Computed values

tetragonal Y2PdCu3Ga4 [P-4m2, no. 115], neutral Ga monovacancy (site 3 of 3), simulation box of 30 atoms by r²SCAN -> mean outward shift of the defect site's first shell of neighbours -0.314 Å, largest shift of a host atom 0.607 Å
M-type gadolinium tantalate, Re substituting for Ta, dopant: Re, 12.5% by GGA-PBEsol -> lattice constant a 6.974 Å, lattice constant b 11.01 Å, lattice constant c 5.057 Å, mean distance from the doped site to its 4 nearest neighbours 1.892 Å, change in volume per atom -0.199 %
cubic WMn2 [Fd-3m, no. 227], neutral W monovacancy, supercell of 24 atoms, under tungsten-rich conditions by LAK (remark: doubtful: it includes the strain energy of another functional's geometry) -> defect formation energy 3.31 eV
monoclinic copper aluminum telluride [Pm, no. 6] by LDA (remark: doubtful: it includes the strain energy of another functional's geometry) -> energy of formation -0.25 eV/atom